- Al(CH3CH(CH2)CH3)Br* → AlBr* + CH3CH(CH2)CH3* on the Al-terminated D0_23-ZrAl3(110) surface: rev-vdW-DF2 (remark: this method puts whole depositions too far uphill) reaction energy (each species adsorbed separately) 0.43 eV
- OH-terminated α-cristobalite SiO2(101) with 4.9 OH nm⁻² as single silanols, reaction O-SiH3* + O → O-SiH2* + OH (hydrogen abstraction by a radical; following O-H* + SiH3(NiPr2) → O-SiH3* + HNiPr2; the grafted Si is bonded to one O of the surface), simulation cell of area 1.63 nm²: r²SCAN+rVV10 (remark: not checked against measurements) reaction energy (from the separated reactants to the separated products) -0.61 eV, reaction energy (from the separated reactants to the adsorbed products, before desorption) -1.12 eV, desorption energy of the gaseous product 0.52 eV